DFT results

At the optB86b-vdW level, Cd substituting for Ta in M-type LuTaO4 [C2/c] (25% Cd) shows a net spin moment of the cell of 3 μB and a largest spin moment on one atom of 0.555 μB.
According to PET-OMAD-S (machine-learned potential), La3Pt3P2 [Cmcm] has a shear modulus (Hill average) of 23.35 GPa, a Young's modulus (Hill average) of 64.06 GPa, a Poisson's ratio (Hill average) of 0.371, a longitudinal speed of sound in a polycrystal of 3.362 km/s, a transverse speed of sound in a polycrystal of 1.520 km/s and an elastic Debye temperature of 182.6 K.
According to HSE06, the (001) surface of wolframite-type FeMoO4 [P2/c] (7.3 Å thick film) (remark: doubtful: the cells may be in different spin or electronic states, so their differences needn't come from the stated change) has an ionization energy of 6.59 eV.
At the MACE-MPA-0 (machine-learned potential) level, ZrTa2WC4 [R3m] shows a shear modulus (Hill average) of 189.8 GPa, a Young's modulus (Hill average) of 483.1 GPa, an elastic constant C11 of 588.1 GPa, an elastic constant C12 of 212.0 GPa, an elastic constant C13 of 255.2 GPa and an elastic constant C33 of 568.9 GPa.